We ran WC on HfPd2Te6 (space group R-3) (remark: doubtful: it includes the strain energy of another functional's geometry) and found that its ΔH_mix relative to PdTe2 (P-3m1) and HfTe2 (P-3m1) is 110.9 meV per atom.